4H-SiC [P63mc], Si on C's site next to interstitial O, on the hexagonal site of C, net spin 0 μB at charge +2 and 1 μB at charge +1, in a metastable form at charge +1
functional: HISS
remark: one charge is never the lowest (negative U); the carrier changes its orbital on the way; such barriers missed their lab check, and real ones can be far lower
classical h⁺ capture barrier (CCD curve crossing, q_initial = +1): 0.16 eV
non-radiative hole-capture barrier by Marcus theory, starting from charge state +1: 0.12 eV

monoclinic zirconium oxide [P2_1/c], carbon incorporated on the oxygen sublattice, 3-coordinate O site, mean O–Zr bond length 2.09 Å, spin-only moments 1 μB (charge +1) and 0 μB (charge 0), charge 0 in a higher-lying local minimum
functional: HSE06
remark: one charge is never the lowest (negative U); such barriers missed their lab check, and real ones can be far lower
classical electron capture barrier at charge +1 from the configuration coordinate diagram: 0.18 eV
nonradiative electron capture barrier in the Marcus approximation, charge state +1 before capture: 0.14 eV

rutile TiO2 [P42/mnm], Mg on Ti's site, net spin 0 μB at charge 0 and 1 μB at charge -1, in a metastable form at charge -1
functional: HSE06
remark: the same atoms are lower as another defect; one charge is never the lowest (negative U); depends on the cell's size; the host also self-traps holes; such barriers missed their lab check, and real ones can be far lower
classical h⁺ capture barrier (CCD curve crossing, q_initial = -1): 1.17 eV

α-quartz silicon dioxide [P3_221], complex formed by tin incorporated on the silicon sublattice and aluminum incorporated on the silicon sublattice, net magnetization 0 μB (q = -1), 1 μB (q = -2)
functional: HSE06
remark: the same atoms are lower as another defect; the pair isn't bound at some charges; the carrier changes its orbital on the way; from an extrapolated curve; such barriers missed their lab check, and real ones can be far lower
classical electron capture barrier at charge -1 from the configuration coordinate diagram: 0.29 eV
nonradiative electron capture barrier in the Marcus approximation, charge state -1 before capture: 0.28 eV

monoclinic hafnium dioxide [P2_1/c], complex formed by a fluorine interstitial defect and calcium incorporated on the hafnium sublattice, μ_tot(q = -2) = 1 μB, μ_tot(q = -3) = 0 μB, q = -2 in a metastable atomic configuration
functional: r2SCAN
remark: one charge is never the lowest (negative U); the host also self-traps holes; from an extrapolated curve; such barriers missed their lab check, and real ones can be far lower
classical h⁺ capture barrier (CCD curve crossing, q_initial = -3): 0.01 eV
non-radiative hole-capture barrier by Marcus theory, starting from charge state -3: 0.01 eV

zinc-blende SiGe [F-43m], vacancy of Ge next to a vacancy of Ge, an ordered alloy, net spin 1 μB at charge -1 and 0 μB at charge -2
functional: DD-r2SCAN
remark: the same atoms are lower as another defect; from an extrapolated curve; such barriers missed their lab check, and real ones can be far lower
classical electron capture barrier at charge -1 from the configuration coordinate diagram: 0.04 eV

wurtzite gallium(III) nitride, complex formed by calcium incorporated on the gallium sublattice and beryllium incorporated on the gallium sublattice, net magnetization 1 μB (q = +1), 0 μB (q = 0)
functional: HISS
remark: the carrier changes its orbital on the way; from an extrapolated curve; such barriers missed their lab check, and real ones can be far lower
classical h⁺ capture barrier (CCD curve crossing, q_initial = 0): 0.03 eV

sapphire (aluminium oxide), arsenic incorporated on the oxygen sublattice, μ_tot(q = +3) = 0 μB, μ_tot(q = +2) = 1 μB, q = +2 in a metastable atomic configuration
functional: HSE06
remark: it has rearranged away from the named sites; one charge is never the lowest (negative U); from an extrapolated curve; such barriers missed their lab check, and real ones can be far lower
classical electron capture barrier at charge +3 from the configuration coordinate diagram: 0.56 eV

hexagonal lanthanum(III) oxide [P-3m1], copper incorporated on the lanthanum sublattice, net magnetization 2 μB (q = +2), 1 μB (q = +1)
functional: r2SCAN
remark: it has rearranged away from the named sites; the same atoms are lower as another defect; one charge would lose its carrier to a band; the host also self-traps holes; from an extrapolated curve; such barriers missed their lab check, and real ones can be far lower
classical h⁺ capture barrier (CCD curve crossing, q_initial = +1): 0.15 eV
non-radiative hole-capture barrier by Marcus theory, starting from charge state +1: 0.15 eV

Si2N2O [Cmc21], B on Si's site, net spin 2 μB at charge +1 and 1 μB at charge 0
functional: HISS
remark: such barriers missed their lab check, and real ones can be far lower
classical h⁺ capture barrier (CCD curve crossing, q_initial = 0): 0.04 eV
non-radiative hole-capture barrier by Marcus theory, starting from charge state 0: 0.04 eV

indium gallium zinc oxide [P2/m], complex formed by a gallium monovacancy and tungsten incorporated on the indium sublattice, ordered cation arrangement, at the In site with 6 O nearest neighbours, mean distance 2.19 Å, net magnetization 2 μB in charge state +2 and 1 μB in charge state +1
functional: HSE06
remark: from an extrapolated curve; such barriers missed their lab check, and real ones can be far lower
classical electron capture barrier at charge +2 from the configuration coordinate diagram: 0.35 eV

monoclinic gallia, molybdenum incorporated on the gallium sublattice, on Ga bonded to 6 O at 2.00 Å on average, magnetization 2 μB per cell at charge +1 and 3 μB per cell at charge 0
functional: r2SCAN
remark: the host also self-traps holes; from an extrapolated curve; such barriers missed their lab check, and real ones can be far lower
classical h⁺ capture barrier (CCD curve crossing, q_initial = 0): 0.64 eV